Calculated properties

Calculations on Ba<sub>2</sub>Sr<sub>4</sub>TiO<sub>8</sub> (space group I4/mmm) with rigid-ion Morse (force field) yield a Hill shear modulus of 37.94 GPa, a Young's modulus (Voigt–Reuss–Hill average) of 95.78 GPa, a maximum zone-centre vibrational frequency of the computational cell of 593.4 1/cm, a Poisson's ratio (Voigt–Reuss–Hill average) of 0.262, a longitudinal sound velocity v<sub>l</sub> (polycrystalline) of 4.944 km s⁻¹ and an isotropic aggregate V<sub>S</sub> of 2.807 km s⁻¹. With r²SCAN+SOC, we obtain for a neutral calcium interstitial (Ca<sub>i</sub>) in Ca<sub>3</sub>MgIn<sub>12</sub> (space group P4/mmm) (32 atoms per supercell) a density of electronic states g(E) within roughly 0.4 eV on either side of the Fermi level of 0.428 states/eV per atom. With r2SCAN, we obtain for a (0 1 0)-oriented Pb<sub>2</sub>HgS<sub>2</sub>I<sub>2</sub> surface (space group C2/m) (slab thickness = 6.6 Å) an electron affinity χ of 3.67 eV. Calculations on a (1 0 0)-oriented WRh<sub>3</sub> surface (space group Pmmn) (slab thickness = 6.5 Å) with r2SCAN yield a surface energy γ of 2.68 J m-2. With MS0, we obtain for I substituting for Se in kesterite Cu2ZnSnSe4 (space group I-4) (1 in 20) (remark: doubtful: it includes the strain energy of another functional's geometry) a ΔE<sub>sub</sub> of 0.80 eV. Calculations on the (11-20) surface of CdGaSbTe (space group R3m) (8.8 Å film) with HSE12s yield an electron affinity χ of 3.63 eV. Calculations on LiCaInF6 (space group P3) with evGW@r²SCAN (remark: doubtful: differences from other cells or methods may come from unequal k-meshes, smearings or other settings) yield a calculated bandgap of 9.22 eV. Calculations on Pd5Pt7Al4 (space group Amm2) with WC (remark: doubtful: it includes the strain energy of another functional's geometry) yield an energy of mixing ΔE<sub>mix</sub> (reference states: Pt<sub>3</sub>Al and Pd<sub>3</sub>Al, both in space group P4/mbm) of -8.738 meV atom⁻¹. With HSE06, we obtain for a (0 0 1)-oriented BaTeSe<sub>2</sub> surface (space group C2/c) (slab thickness = 14.4 Å) a calculated bandgap of 1.26 eV. Calculations on a (0 1 0)-oriented Ag<sub>2</sub>AsSe<sub>3</sub> surface (space group Imm2) (slab thickness = 12.0 Å) with r2SCAN yield a surface energy γ of 0.23 J m-2. With r²SCAN+SOC, we obtain for a neutral aluminum antisite on the rhodium site (AlRh) in Rh<sub>2</sub>CuAl (space group P4/mmm) (32-atom cell, μ<sub>i</sub> = μ<sub>i</sub>(pure element)) (remark: doubtful: it includes the strain energy of another functional's geometry) a formation enthalpy of -0.41 eV. With LDA, we obtain for a (0 0 1)-oriented Mo<sub>4</sub>AlS<sub>8</sub> surface (space group I-4m2) (slab thickness = 14.5 Å) a vacuum work function of 5.21 eV. With r²SCAN+D3(BJ), we obtain for an iodine-for-bromine substitution (IBr) (site 2 of 2) in ditellurium bromide (Te<sub>2</sub>Br) (space group Pnma) (1 out of 16) a lattice parameter along the a axis of 15.36 Å, a lattice constant b of 4.028 Å, a cell parameter along the c axis of 13.12 Å, an average nearest-neighbor distance at the 2-coordinate dopant site of 3.076 Å and a relative change in mean atomic volume of 0.754 %. Calculations on a scandium-for-zirconium substitution (ScZr) (site 1 of 2) in ZrCuGa (space group P-6m2) (1 out of 12) with PBEsol yield a ΔE<sub>sub</sub> of 0.01 eV. Calculations on a (0 1 0)-oriented Ca<sub>6</sub>S<sub>5</sub> surface (space group C2/m) (slab thickness = 6.0 Å) with HISS yield an electron affinity χ of 2.29 eV. Calculations on the (11-20) surface of MgBeSe2 (space group P3m1) (5.8 Å film) with PBE0@PBE yield an electron affinity χ of 2.39 eV. With HSE06, we obtain for a neutral molybdenum antisite on the tungsten site (MoW) (site 3 of 3) in ordered W<sub>0.5</sub>Mo<sub>0.5</sub> (space group Amm2) (36 atoms per supercell) a density of electronic states g(E) within roughly 0.4 eV on either side of the Fermi level of 0.428 states/eV per atom. Calculations on Cu<sub>2</sub>ZrTe<sub>3</sub> (space group C2/m) with LDA yield a calculated bandgap of 0.00 eV. Calculations on a neutral tellurium vacancy defect (VTe) (next to 3 Mo) in ordered W<sub>0.25</sub>Mo<sub>0.75</sub>S<sub>0.5</sub>Te<sub>1.5</sub> (space group Imm2) (24 atoms per supercell) with r²SCAN+rVV10 yield an average displacement of first-nearest-neighbor atoms away from the defect site of 0.033 Å and a displacement d<sub>max</sub> of the most displaced host atom of 0.258 Å. Calculations on Bi substituting for Sr in Sr2MgTeO6 (space group C2/m) (1 in 6) with HSE06 (remark: doubtful: it includes the strain energy of another functional's geometry) yield a ΔE<sub>sub</sub> of 6.92 eV. With r2SCAN, we obtain for TiGaAl (space group I4<sub>1</sub>/amd) a density of electronic states g(E) within roughly 0.4 eV on either side of the Fermi level of 0.411 states/eV per atom. With MS1, we obtain for an indium-for-aluminum substitution (InAl) in UNi<sub>4</sub>Al (space group F-43m) (1 out of 4) (remark: doubtful: the run may have ended in a false, metastable or unconverged electronic or spin state) a density of electronic states g(E) within roughly 0.4 eV on either side of the Fermi level of 1.624 states/eV per atom. With r2SCAN, we obtain for I substituting for Se (next to 3 Cu and 1 Ti) in TiCu6GeSe8 (space group I-4m2) (1 in 16) a density of electronic states g(E) within roughly 0.4 eV on either side of the Fermi level of 0.474 states/eV per atom. With HSE06, we obtain for a (1 1 0)-oriented Fe<sub>2</sub>HfF<sub>8</sub> surface (space group I-42m) (slab thickness = 3.5 Å) (remark: doubtful: the run may have ended in a false, metastable or unconverged electronic or spin state) a calculated bandgap of 2.84 eV.